Calculated properties

We ran HSE on FeCo₃Si₂ (C2/m, No. 12) (remark: doubtful) and found that its density of states within about 0.2 eV of the Fermi level is 0.095 states/eV per atom, its spin polarisation near the Fermi level is 100 % and its largest spin moment on one atom is 3.320 μB.
When Ba₂Ca₂As₂O (I4/mmm, No. 139) is calculated with LDA, the hole mass (harmonic mean over directions) is 0.213 m_e.